{"compound": "bare monoclinic HfO2(001)", "system": "surface Hf atom (bonded to 6 O; 0.8 Å below the adsorbate-free surface's top heavy atom) beside intact adsorbed SiMe2(NMe2)2, coverage 0.95 per nm²", "method": "r2SCAN ΔSCF on r2SCAN+rVV10 geometries", "remark": "its lab check passed, but had no case like this; the surface is metastable, as it has a lower form; its calibration, in a metal, may not carry over; a bond of the surface opens; less sure for a transition metal in a compound", "Hf 4f7/2 core-level binding energy (CLBE, from the surface's pre-adsorption vacuum level, aligned to one measured peak) [eV]": 21.84}